When Mg2SiGeO6 (space group Cm, No. 8) is calculated with DFT-LDA (remark: doubtful: it includes the strain energy of another functional's geometry), the alloy formation enthalpy from the Cm parent compounds MgSiO3 and MgGeO3 is -20.49 meV per atom.